DFT results

1. interstitial fluorine in amorphous indium gallium zinc oxide (In:Ga:Zn = 1:2:1), mean over 3 sites with 2 Ga around the defect's anion, Fermi level at the conduction band minimum, against ½F2: DFT-HSE06 (remark: a learned potential made the glass; not checked against measurements) energy required to form the defect in charge state -1 -3.43 eV
2. adsorbed H on I-precovered (5.7 nm⁻²) Ni-terminated δ-Ni2Si(100) (cell axes ordered b < a < c), 1.05 nm² cell: rev-vdW-DF2 (remark: this method missed its lab check on clean surfaces) formation energy relative to H2(g) -0.26 eV, ΔE_ads relative to the clean surface (positive = weaker adsorption) 0.01 eV
3. CH2CCHCO adsorbed on Al/Ru-terminated RuAl(110): rev-vdW-DF2 (remark: this method missed its lab check) formation energy referenced to gas-phase CH4, H2O and H2 4.23 eV
4. SiH3 on Mo(321) with 3.6 preadsorbed N(CH3)2 per nm², 1.11 nm² cell: rev-vdW-DF2 (remark: this method missed its lab check on clean surfaces; an adsorbed state may be short-lived) E_form using SiH4 gas and H2 gas as references -1.64 eV, ΔE_ads relative to the clean surface (positive = weaker adsorption) 0.80 eV
5. interstitial O near the interface of Al2O3 on cation-terminated In0.5Ga0.5As(001), 0.7 Å into the In0.5Ga0.5As from interface 2, the lower cation-terminated (001) face of In0.5Ga0.5As against Al2O3, bonded to 1 As + 1 In at charge +2, bonded to 1 Al + 1 Ga + 1 In at charge -2, Fermi level at the VBM of In0.5Ga0.5As, against O2 molecules: DFT-HSE06 (remark: one site in one model; includes a wider rearrangement of the stack; the defect moves or rebonds away from this site; a charge may be bound only by the small cell; its depth differs with its charge; not checked against measurements) formation energy of the -2 charge state -0.20 eV
6. substitutional N on an O site near the amorphous HfO2/amorphous InGaZn4O7 interface, 0.2 Å into the amorphous InGaZn4O7 from interface 2, at a site bonded to 2 Hf + 1 Zn, Fermi level at the VBM of amorphous InGaZn4O7, against N2 molecules and O2 molecules: HISS (remark: one site in one model; not converged with the cell's size; not checked against measurements) formation energy of the +5 charge state -7.29 eV
7. interstitial Cl in amorphous Ga-Zn oxide (Ga:Zn = 5:1), at a site where it rests at charge -1 as a chloride ion, with Cl bonded to Zn at 2.35 Å, Ga at 2.52 Å, Fermi level at the conduction band minimum, against ½Cl2: DFT-HSE06 (remark: a learned potential made the glass; not checked against measurements; one site in one model; includes a lasting rearrangement of the glass) energy required to form the defect in charge state -1 -0.94 eV
8. Ga vacancy near the SiO2/GaN(1-100) interface, 4.3 Å into the GaN from interface 2, at a site bonded to 4 N, Fermi level at the VBM of GaN, against α-Ga: HISS (remark: one site in one model; the defect moves or rebonds away from this site; a hybrid's energy for a metal is a doubtful reference; not checked against measurements) formation energy of the +1 charge state 7.31 eV